{"formula": "NbWTe4", "sg": "Cm", "case": "sheet, 2 layers", "xc": "vdW-DF2", "remark": "doubtful", "workfunction [eV]": 5.1}
{"formula": "RhPt5Pd4 (101) surface", "sg": "P4/mmm", "case": "10.9 Å film", "xc": "r2SCAN", "surface formation energy [J/m^2]": 2.0}
{"formula": "Cr2Mn", "case": "film with its surfaces parallel to the (0001) planes, about 12 Å thick ({111} on the underlying cubic axes)", "xc": "r2SCAN", "density of states N(E) averaged over approximately E_F ± 0.2 eV [states/eV per atom]": 1.150}
{"formula": "Cd3Zn2Se3Te2", "sg": "P1", "case": "In at the Zn position (next to 3 Se and 1 Te), 1 in 6", "xc": "LDA", "remark": "doubtful", "total spin moment m_s of the cell [μ_B]": 0.004, "highest spin moment of any atom [μ_B]": 0.001}
{"formula": "TaTi3Mn8Al4", "sg": "Pm-3m", "xc": "SevenNet-0 (machine-learned potential)", "transverse elastic wave velocity in the polycrystal [km/s]": 3.279, "Debye temperature from elastic constants [K]": 462.5}
{"formula": "KSr2RuO5 (010) surface", "sg": "Immm", "case": "12.2 Å film", "xc": "r2SCAN", "remark": "not the ground state", "density of states N(E) averaged over approximately E_F ± 0.2 eV [states/eV per atom]": 0.150, "spin polarisation in the vicinity of the Fermi level [%]": 19.79, "highest spin moment of any atom [μ_B]": 1.658}
{"formula": "SiO2", "sg": "P6322", "case": "Fe at the Si position, 1 in 12", "xc": "PBEsol", "total spin moment m_s of the cell [μ_B]": 3.998, "highest spin moment of any atom [μ_B]": 3.132}
{"formula": "TiAl2", "sg": "P63/mmc", "case": "vanadium at the Ti position, 1 in 12", "xc": "HSE06", "density of states N(E) averaged over approximately E_F ± 0.4 eV [states/eV per atom]": 0.270}
{"formula": "Ca3Ir2Ga", "sg": "R-3c", "case": "Ge at the Ga position, 1 in 4", "xc": "PET-OMAD-S (machine-learned potential)", "substitution energy [eV]": -0.4}
{"formula": "Cd4Se3Te", "sg": "Pc", "case": "S at the Se position (site 1 of 3), 1 in 12", "xc": "PET-OMat-S (machine-learned potential)", "substitution energy [eV]": 0.0}
{"formula": "CdZn4Se4Te (100) surface", "sg": "Imm2", "case": "8.2 Å film", "xc": "PBEsol", "ionization energy [eV]": 5.4}
{"formula": "HgGa2Te2Se2", "sg": "P1", "xc": "LDA", "mean atomic volume [Å³ per atom]": 28}